DFT results

With DFT-r2SCAN, we obtain for hexagonal Lu5NiPb3 intermetallic (space group P6_3/mcm) an average interband ε₂ between 800 and 2500 nm of 31. Calculations on MgTiZnIn (space group Pmmm) with DFT-r2SCAN yield an average interband ε₂ between 800 and 2500 nm of 28. With DFT-r2SCAN, we obtain for Zr5CoRu4 (space group P4/mmm) an average interband ε₂ between 800 and 2500 nm of 28. With DFT-r2SCAN, we obtain for hexagonal CuAu5 intermetallic (space group P-62m) an average interband ε₂ between 800 and 2500 nm of 6.7.